Simulation summary

According to r2SCAN+rVV10, K4LaNp3Te8 in R-3m has a closest Np–Te contact distance of 3.18 angstrom, a closest La–Te contact distance of 3.22 angstrom and a closest K–Te contact distance of 3.48 angstrom.
At the r2SCAN+U+rVV10 level, TlCdFe2Cl8 in P1, #1 shows a closest Fe–Cl contact distance of 2.17 angstrom, a closest Cd–Cl contact distance of 2.54 angstrom and a closest Tl–Cl contact distance of 3.06 angstrom.
At the r2SCAN meta-GGA level, RbSrRhO3 in C2/m shows a closest Rh–O contact distance of 1.91 angstrom, a closest Sr–O contact distance of 2.52 angstrom and a closest Rb–O contact distance of 2.83 angstrom.
According to r2SCAN meta-GGA, Am2O2S in P-3m1 has a closest Am–O contact distance of 2.35 angstrom and a closest Am–S contact distance of 2.94 angstrom.
According to r2SCAN+rVV10, RbMg4BiSb2 in P4/mmm, #123 has a closest Mg–Sb contact distance of 2.82 angstrom, a closest Mg–Bi contact distance of 3.02 angstrom and a closest Rb–Sb contact distance of 4.00 angstrom.
According to r2SCAN meta-GGA, VMnGaC in P-3m1, #164 has a closest Mn–C contact distance of 1.98 angstrom, a closest V–C contact distance of 2.01 angstrom and a closest Mn–Ga contact distance of 2.67 angstrom.
At the r2SCAN meta-GGA level, VNiPt2 in Pmmn, #59 shows a closest V–Pt contact distance of 2.57 angstrom and a closest Ni–Pt contact distance of 2.62 angstrom.
At the r2SCAN meta-GGA level, La4Mg3Ag in P4/mmm, #123 shows a closest La–Ag contact distance of 3.33 angstrom and a closest La–Mg contact distance of 3.41 angstrom.
At the r2SCAN+rVV10 level, K2AuInI6 in R3 shows a closest Au–I contact distance of 2.70 angstrom, a closest In–I contact distance of 2.84 angstrom and a closest K–I contact distance of 3.46 angstrom.
According to r2SCAN meta-GGA, RbLiCdO2 in C2/m, #12 has a closest Li–O contact distance of 1.96 angstrom, a closest Cd–O contact distance of 2.17 angstrom and a closest Rb–O contact distance of 2.82 angstrom.
According to r2SCAN meta-GGA, Zr13Bi3 in Amm2 has a closest Zr–Bi contact distance of 3.05 angstrom and a Zr–Zr nearest-neighbor distance of 3.08 angstrom.
At the r2SCAN+U level, (H3O)K2UO2(C2O4)2(HSeO3)·H2O in P-1, #2 shows a closest H–O contact distance of 0.98 angstrom, a closest C–O contact distance of 1.23 angstrom, a closest O–Se contact distance of 1.66 angstrom, a closest U–O contact distance of 1.79 angstrom and a closest K–O contact distance of 2.64 angstrom.
At the r2SCAN meta-GGA level, La2AuZn3 in Pmm2, #25 shows a Zn–Zn nearest-neighbor distance of 2.60 angstrom, a closest Au–Zn contact distance of 2.70 angstrom, a closest La–Zn contact distance of 3.21 angstrom and a closest La–Au contact distance of 3.23 angstrom.
At the r2SCAN meta-GGA level, Ce3YN4 in Cmmm, #65 shows a closest Y–N contact distance of 2.48 angstrom and a closest Ce–N contact distance of 2.52 angstrom.
At the r2SCAN meta-GGA level, Tl2GaF8 in C2/m, #12 shows a closest Ga–F contact distance of 1.84 angstrom and a closest Tl–F contact distance of 2.23 angstrom.
At the r2SCAN+U level, Rb2AgCu2F7 in I4/mmm shows a closest Cu–F contact distance of 1.88 angstrom, a closest Ag–F contact distance of 2.75 angstrom and a closest Rb–F contact distance of 2.83 angstrom.
At the r2SCAN+rVV10 level, Cs2BaHgSb2 in Pmc2_1, #26 shows a closest Hg–Sb contact distance of 2.85 angstrom, a closest Ba–Sb contact distance of 3.57 angstrom and a closest Cs–Sb contact distance of 3.63 angstrom.
According to r2SCAN meta-GGA, Ba2PdAu7 in P-4m2, #115 has an Au–Au nearest-neighbor distance of 2.66 angstrom, a closest Pd–Au contact distance of 2.77 angstrom and a closest Ba–Au contact distance of 3.38 angstrom.
According to r2SCAN meta-GGA, Y3Al2Ge4 in C2/m, #12 has a closest Al–Ge contact distance of 2.56 angstrom and a closest Y–Ge contact distance of 2.92 angstrom.
According to r2SCAN+rVV10, Ba2MgAu3Sb4 in P-4m2, #115 has a closest Au–Sb contact distance of 2.72 angstrom, a closest Mg–Sb contact distance of 2.88 angstrom and a closest Ba–Au contact distance of 3.67 angstrom.
At the r2SCAN meta-GGA level, Sr2Pd3PtSi4 in P-4m2 shows a closest Pd–Si contact distance of 2.47 angstrom, a closest Pt–Si contact distance of 2.47 angstrom and a closest Sr–Pd contact distance of 3.26 angstrom.
According to r2SCAN meta-GGA, TiCoPdAl in F-43m, #216 has a closest Co–Al contact distance of 2.62 angstrom, a closest Ti–Co contact distance of 2.62 angstrom and a closest Ti–Pd contact distance of 2.62 angstrom.
At the r2SCAN meta-GGA level, Hf5AlPb2 in I4/mcm, #140 shows an Al–Al nearest-neighbor distance of 2.78 angstrom, a Hf–Hf nearest-neighbor distance of 2.78 angstrom, a closest Hf–Al contact distance of 2.87 angstrom and a closest Hf–Pb contact distance of 2.94 angstrom.
According to r2SCAN meta-GGA, BaSrGe in P4/nmm, #129 has a closest Sr–Ge contact distance of 3.22 angstrom and a closest Ba–Ge contact distance of 3.23 angstrom.